DFT results

When trigonal Sb2(PO4)2(P2O7) (P-3, no. 147) is calculated with r²SCAN+rVV10, the formation energy is -2.0 eV/atom.

When hexagonal CeNi2Zn3 (P6/mmm, no. 191) is calculated with DFT (r2SCAN), the formation energy is -0.4 eV/atom.

When hexagonal TaPt9Sn2 (P63/mmc, no. 194) is calculated with DFT (r2SCAN), the formation energy is -0.5 eV/atom.

We ran DFT (r2SCAN) on Tb2Tc3Ga (R-3m) and found that its formation energy is -0.4 eV/atom.

When Ba5Sb2O2 (P4/mmm) is calculated with DFT (r2SCAN), the formation energy is -2.0 eV/atom.

When Hf7ZrO16 (P1) is calculated with DFT (r2SCAN), the formation energy is -3.8 eV/atom.

We ran PBE0 on orthorhombic CaLuHfO3N (Pnma, no. 62) and found that its formation energy is -3.0 eV/atom.

We ran hybrid DFT (HSE06) on trigonal SrCu2TiS4 (P3121, no. 152) and found that its formation energy is -1.3 eV/atom.

We ran DFT (r2SCAN) on KHfTi2N4 (R3m) and found that its formation energy is -1.6 eV/atom.

When trigonal Na2NiN (P-3m1, no. 164) is calculated with DFT (r2SCAN), the formation energy is -0.2 eV/atom.

When trigonal BiGeTaO6 (P312, no. 149) is calculated with DFT (r2SCAN), the formation energy is -2.2 eV/atom.

We ran r²SCANh on TlAl15Sn8O32 (P1) and found that its formation energy is -2.6 eV/atom.

When Nd11As12Se11 (Pm) is calculated with r²SCAN+rVV10, the formation energy is -1.6 eV/atom.

We ran DFT (r2SCAN) on orthorhombic In(SeO4)(OH) (Pnma, no. 62) and found that its formation energy is -1.1 eV/atom.

When GdTaO4 (P21/c) is calculated with DFT (r2SCAN), the formation energy is -3.5 eV/atom.

When Ag2In2HfTiS8 (P2221) is calculated with r²SCAN+rVV10, the formation energy is -1.0 eV/atom.

We ran DFT (r2SCAN) on monoclinic Ta12VO33 (C2, no. 5) and found that its formation energy is -3.0 eV/atom.

We ran r²SCAN+rVV10 on monoclinic SrWO4 (P21/c, no. 14) and found that its formation energy is -2.8 eV/atom. Experimentally, SrWO4 (I41/a) has a formation enthalpy of -398.3 kcal/mol (298 K).

When tetragonal AgGa5S8 (P-42m, no. 111) is calculated with r²SCAN+rVV10, the formation energy is -0.8 eV/atom.

When tetragonal Ba2RhPdB2N2 (P-4m2, no. 115) is calculated with DFT (r2SCAN), the formation energy is -0.9 eV/atom.

We ran r²SCAN+rVV10 on orthorhombic Mg2HfSn2Se8 (P212121, no. 19) and found that its formation energy is -1.0 eV/atom.

When monoclinic Sm4Cd2PdPtO12 (P21/c, no. 14) is calculated with DFT (r2SCAN), the formation energy is -2.3 eV/atom.

We ran DFT (r2SCAN) on orthorhombic Ca5Lu2O8 (Immm, no. 71) and found that its formation energy is -3.4 eV/atom.

When tetragonal HgIn2GeP4 (P-42m, no. 111) is calculated with DFT-PBEsol, the formation energy is -0.1 eV/atom.

We ran DFT (r2SCAN) on YAlSi (Cmcm) and found that its formation energy is -0.7 eV/atom.

We ran r²SCAN+rVV10 on monoclinic Rb3Ga2AlTe6 (C2/c, no. 15) and found that its formation energy is -0.9 eV/atom.

When rhombohedral Li6LaSb2As (R3m, no. 160) is calculated with r²SCAN+rVV10, the formation energy is -0.9 eV/atom.

When CuPt3O6 (Cmmm) is calculated with DFT (r2SCAN), the formation energy is -0.7 eV/atom.

We ran DFT (r2SCAN) on NbRuSi2 (Pnnm) and found that its formation energy is -0.6 eV/atom.

We ran DFT (r2SCAN) on Ga2Th2O7 (Fd-3m) and found that its formation energy is -3.0 eV/atom.

When LiAlTi2O6 (R3) is calculated with DFT (r2SCAN), the formation energy is -3.2 eV/atom.

We ran DFT (r2SCAN) on orthorhombic Ca8As2S5 (Cmc21, no. 36) and found that its formation energy is -2.1 eV/atom.